Calculated properties

With PBEsol, we obtain for KAg3ZrSe4 [P-43m] (+1.6% uniaxial strain along [110], other dimensions held) a strain energy of 0.932 meV atom⁻¹ and an axial stress under uniaxial loading (tensile positive) of 0.646 GPa.
With rMS-RPBEl, we obtain for alpha-silver gallate (+4.5% shear strain between [1-100] and [11-20]) a strain energy of 4.896 meV atom⁻¹ and a shear stress of 2.992 GPa.
Calculations on H₆Na₂Pd [Fm3̄m, #225] (+1% uniaxial strain along [001]) with r2SCAN+D3(BJ) yield a strain energy of 0.130 meV atom⁻¹ and an axial stress under uniaxial loading (tensile positive) of 0.411 GPa.
Calculations on Br₂S₂Zr [C2/m, #12] (+2% biaxial strain in the (001) plane) with PET-OMat-S+D3(BJ) (machine-learned potential) yield a strain energy of 5.104 meV atom⁻¹ and a mean in-plane stress σ∥ (positive = tensile) of 1.543 GPa.
With r2SCAN+D3(BJ), we obtain for Au₂C₂N₂OS [Pm, #6] (+1% biaxial strain in the (001) plane) a strain energy of 0.194 meV atom⁻¹ and a mean in-plane stress σ∥ (positive = tensile) of 0.170 GPa.
Calculations on Al₃In₄P₆Sb [Cm, #8] (+3% shear strain between [001] and [010]) with r²SCAN yield a strain energy of 3.196 meV atom⁻¹ and a shear stress of 1.395 GPa.
Calculations on Cd₃Hg₂MgTe₆ [P3m1, #156] (+1.2% uniaxial strain along [1-100]) with r²SCAN yield a strain energy of 0.600 meV atom⁻¹ and an axial stress under uniaxial loading (tensile positive) of 0.461 GPa.
With PBEsol, we obtain for Ge₂Si [P3m1, #156] (-0.75% biaxial strain in the (0001) plane) a strain energy of 1.453 meV atom⁻¹ and a mean in-plane stress σ∥ (positive = tensile) of -1.436 GPa.
With MS2, we obtain for AlCsSSe [Ama2, #40] (+0.5% uniaxial strain along [001]) a strain energy of -0.019 meV atom⁻¹ and an axial stress under uniaxial loading (tensile positive) of 0.054 GPa.
With MACE-MPA-0 (machine-learned potential), we obtain for B₂BaGeO₆ [R3̄, #148] (+1.5% uniaxial strain along [0001]) a strain energy of 0.584 meV atom⁻¹ and an axial stress under uniaxial loading (tensile positive) of 1.041 GPa.
With LDA+SOC, we obtain for beta-mercuric sulfide [F4̄3m, #216] (+2% biaxial strain in the (001) plane) a strain energy of 2.583 meV atom⁻¹ and a mean in-plane stress σ∥ (positive = tensile) of 0.863 GPa.
With PBEsol+D3(BJ), we obtain for silver aluminum diselenide [P4̄m2, #115] (-1.2% biaxial strain in the (001) plane) a strain energy of 1.327 meV atom⁻¹ and a mean in-plane stress σ∥ (positive = tensile) of -0.714 GPa.
Calculations on PbS₂Sn [R3̄m, #166] (+0.5% biaxial strain in the (0001) plane) with r²SCAN yield a strain energy of 0.325 meV atom⁻¹ and a mean in-plane stress σ∥ (positive = tensile) of 0.454 GPa.
Calculations on zinc-blende beryllium sulphide [F4̄3m, #216] (+2% biaxial strain in the (111) plane) with WC yield a strain energy of 7.464 meV atom⁻¹ and a mean in-plane stress σ∥ (positive = tensile) of 4.283 GPa.
With PET-OMat-S+D3(BJ) (machine-learned potential), we obtain for BiGeSeTe₂ [C2, #5] (-0.5% biaxial strain in the (001) plane) a strain energy of 0.316 meV atom⁻¹ and a mean in-plane stress σ∥ (positive = tensile) of -0.330 GPa.
With GFN1-xTB (tight binding), we obtain for Ge₄SiSn₇ [P3m1, #156] (+2.4% biaxial strain in the (0001) plane, other dimensions held) a strain energy of 11.96 meV atom⁻¹ and a mean in-plane stress σ∥ (positive = tensile) of 2.727 GPa.
With r2SCAN+rVV10, we obtain for LaLuNb2O8 [Cm] (-2% biaxial strain in the (001) plane) a strain energy of 7.956 meV atom⁻¹ and a mean in-plane stress σ∥ (positive = tensile) of -4.748 GPa.
Calculations on Al4P3Sb [Amm2] (+2% uniaxial strain along [100], other dimensions held) with vdW-DF3-opt2 yield a strain energy of 3.683 meV atom⁻¹ and an axial stress under uniaxial loading (tensile positive) of 2.578 GPa.
Calculations on zinc-blende ZnSe (+3% uniaxial strain along [001]) with r²SCAN yield a strain energy of 3.359 meV atom⁻¹ and an axial stress under uniaxial loading (tensile positive) of 1.636 GPa.
With B3LYP+SOC, we obtain for Hg2Zn3S2Te3 [R3m] (+3% shear strain between [1-100] and [11-20]) a strain energy of 1.599 meV atom⁻¹ and a shear stress of 0.613 GPa.
Calculations on GaGeP [P3m1, #156] (+3% shear strain between [0001] and [11-20]) with PET-OMat-S (machine-learned potential) yield a strain energy of 2.541 meV atom⁻¹ and a shear stress of 1.236 GPa.
Calculations on AlBaGaSe₄ [P4/nbm, #125] (+1.5% biaxial strain in the (001) plane, other dimensions held) with r2SCAN+D3(BJ)-ATM+SOC yield a strain energy of 2.666 meV atom⁻¹ and a mean in-plane stress σ∥ (positive = tensile) of 0.958 GPa.
Calculations on Al₅As₅GaP [P3m1, #156] (+1.2% biaxial strain in the (0001) plane) with PBEsol yield a strain energy of 3.285 meV atom⁻¹ and a mean in-plane stress σ∥ (positive = tensile) of 1.924 GPa.
With LDA, we obtain for SSeZn₂ [P3m1, #156] (+2.25% uniaxial strain along [0001]) a strain energy of 3.748 meV atom⁻¹ and an axial stress under uniaxial loading (tensile positive) of 2.888 GPa.